Calculated properties

With DFT-r2SCAN, we obtain for an O atom (bonded to 2 In and 1 Zn; to 3 In and 1 Zn without the defect; 2.72 Å from the defect) at interstitial H (charge -1; as a hydroxyl; nearest metals Zn at 2.5 Å, In at 2.5 Å, In at 2.7 Å, Zn at 2.7 Å and Zn at 2.8 Å) in amorphous InGaZnO4 quenched at 270 K/ps (remark: such values missed their lab check; a learned potential made the glass; the structure isn't a minimum in HSE06; it may ionize in a larger cell; metals trap two of the electrons, and in HSE06 such forms are almost never as stable as charge +1; includes a lasting rearrangement of the glass; the sign means little, as η is near 1) a quadrupole coupling C_Q of ¹⁷O of -2.79 MHz and a field-gradient asymmetry η of 0.97.
Calculations on an O atom (bonded to 2 Ga and 1 Zn at 1.88 to 1.93 Å) in a-In–Ga–Zn–O with cation ratio In:Ga:Zn = 1:3:2 (defect-free, quenched sample 1) with r2SCAN with semicore states (remark: such values missed their lab check; a learned potential made the glass) yield a quadrupole coupling C_Q of ¹⁷O of 6.01 MHz.